Computed values

Calculations on the (100) surface of TiW2 [Fmmm] (7.9 Å film) with DFT-PBEsol (remark: doubtful: it includes the strain energy of another functional's geometry) yield an E_surf of 3.34 J m⁻².

With DFT-PBEsol, we obtain for Mg3P2 [Pn-3m, #224] a calculated maximum gap around the Fermi energy of 0.984 eV and a calculated HOMO-LUMO gap of 0.984 eV. Experiment gives Mg3P2 (Ia-3) a band gap of 1.6 eV (approximate value).

Calculations on strontiofluorite (SrF2) with DFT-r2SCAN yield a unit-cell parameter a of 5.797 Å, a crystal density of 4.283 g cm⁻³, a mean nearest-neighbour distance of 2.510 Å and an average distance from F to its 4 nearest neighbors of 2.510 Å. Measurements on it find a = 5.8 Å (300 K) and a density of 4.24 g/cm³ (293 K).

Calculations on Ag substituting for Hg in CsCl-type LiHg [Pm-3m] (1 in 16) with DFT-r2SCAN yield a unit-cell parameter a of 3.281 Å, an average of the 8 shortest interatomic distances from the doping site of 2.826 Å and a ΔV_atom/V_atom of -1.115 %.

Calculations on the (010) SiGe3 surface [Imm2, #44] (6.5-Å-thick slab passivated with hydrogen) with DFT-HSE06 yield a valence band maximum below the vacuum level of 4.93 eV.

With SevenNet-0 (machine-learned potential), we obtain for Nb5CN4 [I4/m, #87] a volume of 11.2 Å3/atom.

Calculations on SnSiGe2 [I-42d, #122] with RPBE (remark: doubtful: it includes the strain energy of another functional's geometry) yield an E_form of 0.08 eV atom⁻¹.

Calculations on magnesium replacing aluminum (site 3 of 5) in GaAl5N6 [P3m1, #156] (1 out of 20) with DFT-PBEsol yield a substitution energy of 3.37 eV.